Calculated properties

Q: What does r2SCAN+rVV10 give for Td-tantalum iridium telluride?
A: The states at the Fermi level per eV per atom of its element (Ir 5d) is 0.035, the states at the Fermi level per eV per atom of its element (Ta 5d) is 0.40, the states at the Fermi level per eV per atom of its element (Te 5s) is 0.002 and the states at the Fermi level per eV per atom of its element (Te 5p) is 0.11.

Q: What does r2SCAN give for Ac1 In1 O6 Pu1 (space group #163)?
A: The sizes of spin moments (with spin-orbit coupling, Pu) is 1.83 μB and the net spin moment (with spin-orbit coupling) is 1.78 μB per formula unit.